DFT results

Calculations on Ca2SnTe3 (Immm) with PET-OMAD-S (machine-learned potential) yield a K0 of 39 GPa.
Calculations on Ge6S3Se2Te (C2/m) with GGA-PBEsol yield a K0 of 47 GPa.
Calculations on Al3P2As (I-4m2) with GFN1-xTB (tight binding) yield a K0 of 69 GPa.
Calculations on Sr2Mg2PdPtSi4 (C222) with PET-OMat-S (machine-learned potential) yield a K0 of 77 GPa.